Pt4CoLi3 (I4/mmm) was studied in r2SCAN, where its total magnetic moment per atom equals 0.00 μ_B/atom.

GdB2C (R-3m) was studied in r2SCAN, where its enthalpy of formation equals -0.54 eV atom⁻¹.

Within PBEsol, Ga3Ru4Cr (I4/mmm) is found to have a bulk elastic modulus of 243 GPa.

CuRbS (Cmcm) was studied in r²SCAN+rVV10, where its bulk elastic modulus equals 21 GPa.

MoNbCo2S6 (P-3m1) was studied in r²SCAN+rVV10 (remark: the magnetic order is undecided), where its total magnetic moment per atom equals 0.00 μ_B/atom.

Within PBEsol, Rh5NiMg2Si2 (P4/mbm) is found to have a modulus of rigidity (G) of 58 GPa and an E-modulus of 157 GPa.

SnFe9 (P4/mmm) was studied in r2SCAN, where its modulus of rigidity (G) equals 60 GPa and its E-modulus equals 156 GPa.

SrMnO6S (P21/c) was studied in r²SCAN+U, where its maximum local magnetic moment equals 2.53 μ_B, its magnetization equals 0.00 T and its magnetic energy difference ΔE = E_other − E_FM (lowest-energy other order) equals -5 meV per magnetic atom.